Li interstitial migration in titanium monosilicide in Pnma, orthorhombic (b < c < a) was studied in DFT-r2SCAN (remark: not checked against measurements), where its diffusion barrier along [010] equals 1.65 eV, its E_m (3D) equals 2.10 eV and its transition-state solution energy of Li, highest saddle, vs. elemental bulk Li equals 4.42 eV. Within optB86b-vdW on r2SCAN geometries, Ir interstitial migration in trimolybdenum silicide in Pm-3n, cubic (remark: not checked against measurements) is found to have an E_m (3D) of 1.42 eV and a transition-state solution energy of Ir, highest saddle, vs. elemental bulk Ir of 6.93 eV. Within DFT-r2SCAN, Ru interstitial migration in trinickel silicide in Pm-3m, cubic (remark: not checked against measurements; a lower path may be missing) is found to have a migration barrier within the (001) plane of 1.21 eV, an E_m (3D), upper bound of 1.47 eV, a transition-state solution energy of Ru, highest saddle, vs. elemental bulk Ru of 5.64 eV and a migration barrier for purely interstitial diffusion, without occupying a host lattice site of 1.26 eV. Within optB86b-vdW on r2SCAN geometries, Ge interstitial migration in vanadium(III) nitride in P-6m2, hexagonal (remark: not checked against measurements) is found to have an E_m (3D) of 1.53 eV, a transition-state solution energy of Ge, highest saddle, vs. elemental bulk Ge of 13.13 eV, an E_int − E_min, with E_int for the true interstitial and E_min for the lowest-energy form, on a host site of 0.28 eV and a migration barrier for purely interstitial diffusion, without occupying a host lattice site of 1.26 eV. Within DFT-r2SCAN, Pt interstitial migration in zincblende boron nitride (path: the lowest for long-range travel, charge 0) (remark: not checked against measurements) is found to have a migration barrier of 4.34 eV, a migration volume (positive if pressure raises the barrier) of -1.1 Å³, a biaxial strain sensitivity of the activation energy for migration, (001) plane, tension positive, signed minimum over orientations of -11 meV/%, a highest slope of migration energy vs. tensile biaxial strain in the (001) plane among hop orientations of 102 meV/%, a minimum strain derivative of the migration barrier over orientations, uniaxial stress along [110] (tensile strain positive) of -20 meV/% and a (∂E_m/∂ε)_max over orientations, uniaxial stress along [110], tension positive of 65 meV/%. Au migration by the interstitial mechanism in Mo2C in Pbcn (axes a < c < b) was studied in optB86b-vdW on r2SCAN geometries (remark: not checked against measurements), where its diffusion barrier along [001] equals 0.68 eV, its upper-bound migration barrier for diffusion in the (010) plane equals 2.17 eV, its E_m (3D), upper bound equals 2.45 eV and its transition-state solution energy of Au, highest saddle, vs. elemental bulk Au equals 7.35 eV. Within PBEsol on r2SCAN geometries, Na interstitial migration in ruthenium monosilicide in Pm-3m, cubic (remark: not checked against measurements) is found to have an E_m (3D) of 2.84 eV and a transition-state solution energy of Na, highest saddle, vs. elemental bulk Na of 10.67 eV. Vacancy-mediated Sn diffusion in gold dialuminide in Fm-3m, cubic (on the Al sublattice, in a pair with one Al vacancy) was studied in PBEsol on r2SCAN geometries (remark: not checked against measurements; activation energies built on it missed their lab check), where its E_m (3D) equals 0.97 eV and its maximum saddle-point energy of the dopant-moving jumps, with the lowest dopant–vacancy pair as zero equals 0.93 eV. Within DFT-r2SCAN, vacancy-mediated Mn diffusion in titanium trialuminide in I4/mmm, tetragonal (initial configuration Mn on Al site plus V(Al), ground-state pair has Mn shifted to the Ti site) (remark: not checked against measurements; a lower, disordered structure isn't counted; an upper bound; activation energies built on it missed their lab check) is found to have a migration barrier within the (001) plane of 0.95 eV, an E_m (3D), upper bound of 1.44 eV and a maximum saddle-point energy of the dopant-moving jumps, with the lowest dopant–vacancy pair as zero of 0.79 eV. Within optB86b-vdW on r2SCAN geometries, Li interstitial migration in iridium monosilicide in Pnma, orthorhombic (cell setting with b < a < c) (remark: not checked against measurements) is found to have a diffusion barrier along [010] of 1.52 eV, a migration barrier within the (100) plane of 1.65 eV, an E_m (3D) of 2.15 eV and a transition-state solution energy of Li, highest saddle, vs. elemental bulk Li of 1.91 eV. Vacancy-mediated Pt diffusion in molybdenum monocarbide in P-6m2, hexagonal (on the C sublattice, in a pair with one C vacancy) was studied in DFT-r2SCAN (remark: not checked against measurements; an upper bound; activation energies built on it missed their lab check), where its migration barrier within the (001) plane equals 3.27 eV, its E_m (3D), upper bound equals 4.37 eV and its maximum saddle-point energy of the dopant-moving jumps, with the lowest dopant–vacancy pair as zero equals 1.67 eV. Within DFT-HSE06, F migration by the interstitial mechanism in rhombohedral LaAlO3 in R-3c (path: the lowest for long-range travel within one plane, charge +1) (remark: depends on the cell's size; not checked against measurements) is found to have a migration barrier of 2.37 eV. interstitial F diffusion along the (131) twin boundary in C54-type TiSi2 (a shortest, c longest) was studied in DFT-r2SCAN (remark: not checked against measurements), where its migration energy barrier in the [10-1] direction equals 1.07 eV and its migration energy in the plane, orthogonal to [10-1] equals 1.28 eV. Within DFT-r2SCAN, Sn interstitial migration in tantalum disilicide in P6222, hexagonal (remark: not checked against measurements) is found to have a diffusion barrier along [001] of 2.37 eV, an E_m (3D), upper bound of 2.73 eV and a transition-state solution energy of Sn, highest saddle, vs. elemental bulk Sn of 8.00 eV. Vacancy-mediated Al diffusion in rhodium monosilicide in Pnma, orthorhombic (substitutional on the Si site, paired with a Si vacancy, b < a < c setting) was studied in PBEsol on r2SCAN geometries (remark: not checked against measurements; activation energies built on it missed their lab check), where its diffusion barrier along [010] equals 0.91 eV, its E_m (3D), upper bound equals 1.91 eV and its maximum saddle-point energy of the dopant-moving jumps, with the lowest dopant–vacancy pair as zero equals 0.81 eV. Within RPBE, diffusion of the pair of substitutional C and a vacancy on Si sites in bulk fluorite NiSi2 (remark: not checked against measurements; the defect's lowest form includes an antisite, and might come apart) is found to have a migration energy of 1.33 eV.